Calculations on interstitial-type O defect near the boundary of non-crystalline HfO₂ on non-crystalline In₂O₃ (1.4 Å into the amorphous In2O3 from interface 1, bonded to 2 In + 1 O at charge +2, bonded to 4 In at charge -2) with TASK (remark: one site in one model; a metastable level in HSE06; the glass itself may hold the carrier; its depth differs with its charge; the same calculation in HSE06 missed its lab check) yield a +1/0 trap level above the valence band edge of amorphous In₂O₃ of 0.15 eV.